HfIr$_{2}$Pt (Cmmm, No. 65)
functional: rev-vdW-DF2
mean density of states in a window of roughly ±0.4 eV centred on E$_{F}$: 0.524 states/eV per atom

Al1 Bi3 Ga2 (Pmm2, No. 25)
functional: GGA-PBEsol
mean density of states in a window of roughly ±0.4 eV centred on E$_{F}$: 0.103 states/eV per atom
Voigt–Reuss–Hill shear modulus: 20.74 GPa
Young's modulus (Voigt–Reuss–Hill average): 53.45 GPa
ν (Hill average): 0.289
longitudinal wave speed c$_{L}$ in a polycrystal: 3.183 km/s
S-wave velocity of the polycrystalline material: 1.735 km/s

ordered PbSi$_{0.5}$Ge$_{1.5}$ (P3m1, No. 156)
functional: HSE06 hybrid DFT
mean density of states in a window of roughly ±0.4 eV centred on E$_{F}$: 0.090 states/eV per atom

La2Rh (Pnnm)
functional: r2SCAN+SOC
mean density of states in a window of roughly ±0.4 eV centred on E$_{F}$: 0.968 states/eV per atom

TaPtAl$_{2}$ (Cmmm, No. 65)
functional: HISS
mean density of states in a window of roughly ±0.4 eV centred on E$_{F}$: 0.351 states/eV per atom

CaMgScWO6 (Cm)
functional: r2SCAN meta-GGA
mean density of states in a window of roughly ±0.4 eV centred on E$_{F}$: 0.425 states/eV per atom
ω$_{max}$(Γ) of the simulation cell: 789.2 cm⁻¹
energy relative to the composition-weighted average of Ca$_{2}$ScWO$_{6}$ and Mg$_{2}$ScWO$_{6}$ in their C2/m forms: 16.83 meV atom⁻¹

HfZr3Se6Te2 (P3m1)
functional: rVV10
mean density of states in a window of roughly ±0.4 eV centred on E$_{F}$: 0.251 states/eV per atom
Voigt–Reuss–Hill shear modulus: 20.52 GPa
Young's modulus (Voigt–Reuss–Hill average): 50.98 GPa
c$_{11}$: 90.95 GPa
c$_{12}$: 20.16 GPa
c$_{13}$: 12.70 GPa

Ag$_{3}$Tl$_{3}$TeSe$_{5}$ (Cm, No. 8)
functional: DFT-LDA
mean density of states in a window of roughly ±0.4 eV centred on E$_{F}$: 0.561 states/eV per atom

Zr$_{3}$V$_{3}$Au$_{2}$ (R32, No. 155)
functional: SCAN+rVV10
mean density of states in a window of roughly ±0.4 eV centred on E$_{F}$: 0.895 states/eV per atom

HfIn3 (Fmmm)
functional: HSE06 hybrid DFT
mean density of states in a window of roughly ±0.4 eV centred on E$_{F}$: 0.286 states/eV per atom

IrPt$_{2}$Al$_{2}$ (C2/m, No. 12)
functional: r2SCAN+rVV10
mean density of states in a window of roughly ±0.4 eV centred on E$_{F}$: 0.229 states/eV per atom

NbMo3S4Se2Te2 (P3m1)
functional: HSE06+D3(BJ)
mean density of states in a window of roughly ±0.4 eV centred on E$_{F}$: 0.249 states/eV per atom

Ca$_{2}$LaSe$_{3}$ (C2/m, No. 12)
functional: r2SCAN meta-GGA
mean density of states in a window of roughly ±0.4 eV centred on E$_{F}$: 0.282 states/eV per atom

Al$_{6}$N$_{2}$P$_{2}$SbAs (P1, No. 1)
functional: r2SCAN+SOC
mean density of states in a window of roughly ±0.4 eV centred on E$_{F}$: 0.048 states/eV per atom

HfWTiN$_{3}$ (P$\bar{3}$m1, No. 164)
functional: GGA-PBEsol
mean density of states in a window of roughly ±0.4 eV centred on E$_{F}$: 0.444 states/eV per atom
Voigt–Reuss–Hill shear modulus: 137.5 GPa
Young's modulus (Voigt–Reuss–Hill average): 360.3 GPa
c$_{11}$: 475.7 GPa
c$_{12}$: 201.3 GPa
c$_{13}$: 262.3 GPa

TiCrMo (Imma, No. 74)
functional: GGA-PBEsol
mean density of states in a window of roughly ±0.4 eV centred on E$_{F}$: 0.711 states/eV per atom
Voigt–Reuss–Hill shear modulus: 69.44 GPa
Young's modulus (Voigt–Reuss–Hill average): 187.5 GPa
ω$_{max}$(Γ) of the simulation cell: 398.2 cm⁻¹
energy relative to the composition-weighted average of TiCr$_{2}$ and TiMo$_{2}$ in their Fd$\bar{3}$m forms: 26.74 meV atom⁻¹
ν (Hill average): 0.350

Ti$_{2}$MnFePt$_{4}$ (Cmmm, No. 65)
functional: GGA-PBEsol
mean density of states in a window of roughly ±0.4 eV centred on E$_{F}$: 0.727 states/eV per atom
spin polarization P close to the Fermi level: -34.59 %
Voigt–Reuss–Hill shear modulus: 111.3 GPa
Young's modulus (Voigt–Reuss–Hill average): 286.1 GPa
ω$_{max}$(Γ) of the simulation cell: 270.7 cm⁻¹
highest spin magnetic moment among all atomic sites: 3.192 μB

Mo2WRh5 (Amm2)
functional: r2SCAN+SOC
mean density of states in a window of roughly ±0.4 eV centred on E$_{F}$: 0.742 states/eV per atom
energy relative to the composition-weighted average of Mo$_{3}$Rh$_{5}$ and W$_{3}$Rh$_{5}$ in their Amm2 forms: -5.649 meV atom⁻¹

ordered Ba$_{0.5}$Ca$_{0.5}$NiSi (P4mm, No. 99)
functional: r2SCAN meta-GGA
mean density of states in a window of roughly ±0.4 eV centred on E$_{F}$: 0.672 states/eV per atom

SrMgAg$_{2}$Si$_{2}$ (C2/m, No. 12)
functional: rev-vdW-DF2
mean density of states in a window of roughly ±0.4 eV centred on E$_{F}$: 0.403 states/eV per atom

FeIr$_{3}$ (P4/mmm, No. 123), (001) in-plane biaxial strain of +1.5%
functional: vdW-DF-C09
mean density of states in a window of roughly ±0.4 eV centred on E$_{F}$: 1.089 states/eV per atom
highest spin magnetic moment among all atomic sites: 2.351 μB

Fe$_{2}$PdAl$_{3}$ (P$\bar{3}$m1, No. 164)
functional: MS-B86bl
mean density of states in a window of roughly ±0.4 eV centred on E$_{F}$: 0.425 states/eV per atom
energy relative to the composition-weighted average of FeAl and PdAl in their Pm$\bar{3}$m forms: -41.69 meV atom⁻¹

ordered TaMoSe$_{2.5}$Te$_{1.5}$ (P3m1, No. 156)
functional: rVV10
mean density of states in a window of roughly ±0.4 eV centred on E$_{F}$: 0.428 states/eV per atom
spin polarization P close to the Fermi level: -1.14 %
highest spin magnetic moment among all atomic sites: 0.172 μB

CdSe (Fm-3m)
functional: PBEsol+D3(BJ)
mean density of states in a window of roughly ±0.4 eV centred on E$_{F}$: 0.291 states/eV per atom

Lu2BiTe (C2/m)
functional: HSE06 hybrid DFT
mean density of states in a window of roughly ±0.4 eV centred on E$_{F}$: 0.363 states/eV per atom

SbSO (I4/mmm, No. 139)
functional: DFT-LDA
mean density of states in a window of roughly ±0.4 eV centred on E$_{F}$: 0.124 states/eV per atom
ω$_{max}$(Γ) of the simulation cell: 524.2 cm⁻¹

Nb4Pt (I4/m)
functional: r2SCAN+SOC
mean density of states in a window of roughly ±0.4 eV centred on E$_{F}$: 0.820 states/eV per atom

Ta$_{2}$Ru (Fmmm, No. 69)
functional: rev-vdW-DF2
mean density of states in a window of roughly ±0.4 eV centred on E$_{F}$: 0.825 states/eV per atom

Nb2WAlC2 (P63mc)
functional: HSE06 hybrid DFT
mean density of states in a window of roughly ±0.4 eV centred on E$_{F}$: 0.336 states/eV per atom

ordered Hf$_{0.5}$Zr$_{0.5}$V$_{5}$ (C2/m, No. 12)
functional: DFT-LDA
mean density of states in a window of roughly ±0.4 eV centred on E$_{F}$: 1.649 states/eV per atom

HfZr$_{2}$Cu (P4/mmm, No. 123)
functional: rev-vdW-DF2
mean density of states in a window of roughly ±0.4 eV centred on E$_{F}$: 0.917 states/eV per atom

BaAg$_{3}$Pb (Fmm2, No. 42)
functional: HSE06 hybrid DFT
mean density of states in a window of roughly ±0.4 eV centred on E$_{F}$: 0.374 states/eV per atom